Simulation summary

We ran r²SCAN-L on rhombohedral Ca2LaAg2Al7 [#166] (remark: doubtful: it includes the strain energy of another functional's geometry) and found that its formation enthalpy is -0.38 eV/atom.